Compound, Symmetry, Case, Method, Remark, Result
"HfO2(-111) (monoclinic, hydroxylated, 2.3 terminal OH nm⁻² + 2.3 bridging OH nm⁻²)", -, "surface Hf atom (bonded to 6 O, and to N of the adsorbate; 1.7 Å below the adsorbate-free surface's top heavy atom) beside intact adsorbed NH, coverage 0.76 per nm²", PBEsol ΔSCF on r2SCAN+rVV10 geometries, "its lab check passed, but had no case like this; less sure for a transition metal in a compound", ΔBE(Hf 4f7/2) vs. the substrate peak -0.09 eV
amorphous phase of In-Ga-Zn-O with 1:1:2 cation stoichiometry, -, "O atom (bonded to 2 Ga and 1 Zn; 2.74 Å from the defect) at interstitial H (charge +1; as a hydroxyl; nearest metals Zn at 2.4 Å, Zn at 2.6 Å, Ga at 2.6 Å, In at 2.8 Å and Ga at 2.8 Å)", HSE06 on r2SCAN geometries, such values missed their lab check; a learned potential made the glass, ¹⁷O NMR quadrupolar coupling parameter C_Q 5.73 MHz
reaction Si3H8* + F* → SiH3SiH2SiH2* + HF* on Si-terminated tetragonal MoSi2(112) precovered with 14.5 F per nm², -, 1.24 nm² cell, harmonic transition-state theory on r2SCAN+rVV10//rev-vdW-DF2, "the same calculation in rev-vdW-DF2 missed its lab check on clean surfaces' barriers; the surface itself rearranges; an adsorbed state may be short-lived; the layer rearranges into a higher form than its reference, and a lower one may exist; the layer has a lower arrangement that the search missed; the barrier may be far too high, as the path may not begin at the reactant's lowest pose; may include a further rebuilding of the surface", "log10 of the site-normalized backward rate constant in s⁻¹ at unit coverages, 300 °C -8.2"
GaF3(01-12) slab at its fivefold-coordinated site, -, "reaction Ga(OiPr)2* + F* + iPrOH(g) → Ga(OiPr)3* + HF(g) at a top Ga atom (originally bonded to 5 F), 2.01 nm² cell", RPBE//r2SCAN+rVV10, "not checked against measurements; a state is an ion pair, not a neutral adsorbed molecule; a state may be metastable", energy of reaction for ligand uptake 0.47 eV
Ca2Pt2Cd, Immm, -, r2SCAN + Boltzmann transport, this method missed its lab check, "electron mean free path λ along a at 295 K, from the ρλ product and the phonon-limited resistivity 13.1 nm; EMFP at 295 K, ∥ b (ρλ product / phonon-limited resistivity) 13.4 nm; phonon-limited electron mean free path at 295 K along the c axis, calculated as ρλ divided by the phonon-limited resistivity 15.3 nm; a-axis electron mean free path at 295 K (current-weighted average) 14.1 nm; electron mean free path along [010], weighted by contribution to the current, at 295 K 14.4 nm; current-weighted electron mean free path along the c axis at 295 K 16.6 nm"
reaction MoCp(CO)2(NO)* → MoCp(CO)2* + NO* on Mo(110) precovered with 11.4 O per nm², -, 1.75 nm² cell, harmonic transition-state theory on RPBE//rev-vdW-DF2, "the layer rearranges into a higher form than its reference, and a lower one may exist; the layer has a lower arrangement that the search missed; may be too fast, as any rise to the separated fragments isn't counted", base-10 logarithm of the forward reaction rate constant in s⁻¹ at 200 °C 5.4; base-10 logarithm of the forward reaction rate constant in s⁻¹ at 300 °C 6.9; base-10 logarithm of the forward reaction rate constant in s⁻¹ at 400 °C 7.9
gaseous Re(NH2NH)F5, -, -, ωB97X-D3(BJ), spin-contaminated, μ 8.76 D
"TaF5(ads) → TaF4(ads) + F(ads) on Al3Ta(110) (Al termination, I precoverage 2.9 nm⁻²)", -, 1.4 nm² cell, harmonic transition-state theory on optB88-vdW//rev-vdW-DF2, the same calculation in rev-vdW-DF2 missed its lab check on clean surfaces' barriers, "log10 of the site-normalized backward rate constant in s⁻¹ at unit coverages, 300 °C 10.3; log10(reaction probability per collision from the gas) at 300 °C, site blocking by the layer ignored 0.0"
gas-phase ligand exchange Mo((CH3)3CN)2(N(CH3)2)2 + SiH2Cl2 → Mo((CH3)3CN)2(N(CH3)2)Cl + SiH2ClN(CH3)2, -, -, PBE0-D3(BJ)//ωB97X-D3(BJ), not checked against measurements, molar reaction enthalpy Δ_rH at T = 298 K -55.9 kJ mol⁻¹
platinum dialuminide, "Fm-3m, no. 225", "point defect Au_Al, rich limits set by the pure elements or spontaneous vacancies, ignoring other compounds", r2SCAN, not checked against measurements, "defect formation energy of dissolved Au, Pt-rich chemical potentials, bulk Au reference 0.00 eV; defect formation energy of dissolved Au, Al-rich chemical potentials, bulk Au reference 1.45 eV"
Co(0001) (clean surface), -, "surface Co atom (bonded to 9 Co, and to Mo of the adsorbate; 0.1 Å below the adsorbate-free surface's top heavy atom) beside the adsorbed product of the step MoO2Cl2 → MoO2Cl* + Cl*, coverage 1.19 per nm²", RPBE ΔSCF on r2SCAN+rVV10 geometries, "its lab check passed, but had no case like this; its calibration, in a metal, may not carry over; the product may have lower forms; about the mean of a spin-split line", "Co 2p3/2 BE (vs. E_F, one-point calibration to experiment) 778.47 eV"
ruthenium monosilicide, "Pm-3m, no. 221", "in shear on (112) along [-1-11], other stresses relaxed", r2SCAN, -, Cauchy shear stress at 1.4% shear strain 1.79 GPa; Cauchy shear stress at 3.5% shear strain 4.71 GPa; Cauchy shear stress at 7% shear strain 10.0 GPa; Cauchy shear stress at 10.5% shear strain 14.8 GPa; Cauchy shear stress at 14% shear strain 17.6 GPa
CoSi2(001)/Pca2_1-Hf0.5Zr0.5O2(001)/CoSi2(001) junction in short circuit with Si termination of both electrodes, -, "8 cation planes thick, ordered alloy, fluorite-type CoSi2 strained to fit the film, abrupt single-domain model, polarization counted from cubic fluorite, with 1/2 O removed and 1/2 N added for each outermost cation at its top interface, at the bottom electrode", LDA on r2SCAN+rVV10 geometries, the same calculation in r2SCAN+rVV10 missed its lab check; the electrode is strained by up to 5.1%; includes any change in the interface's bonding, n-type SBH difference between polarization states (away from minus toward the electrode) 0.02 eV
"Mo(CH3)3Cl2 + Al(CH3)3 → Mo(CH3)4Cl + Al(CH3)2Cl TS (ligand exchange, gas phase)", -, doublet path, ωB97X-D3(BJ), -, Al-Cl distance (forming bond) 2.42 angstrom; Mayer bond order of the forming Al-Cl bond 0.39
amorphous phase of In-Ga-Zn-O with 2:1:3 cation stoichiometry, -, "O atom (bonded to 2 In and 1 Ga; 2.96 Å from the defect) at an O vacancy (charge 0; the missing O was bonded to 3 In and 1 Zn; nearest metals In at 1.9 Å, Zn at 2.3 Å, In at 2.4 Å, In at 2.5 Å and Zn at 2.8 Å)", HSE06 on r2SCAN geometries, such values missed their lab check; a learned potential made the glass; it may ionize in a larger cell, ¹⁷O NMR quadrupolar coupling parameter C_Q 4.75 MHz
a-InGaO (In:Ga = 3:1), -, "O atom (bonded to 4 In at 2.17 to 2.24 Å), defect-free, quenched sample 5", LAK on r2SCAN geometries, such values missed their lab check; a learned potential made the glass, ¹⁷O NMR quadrupolar coupling parameter C_Q 1.95 MHz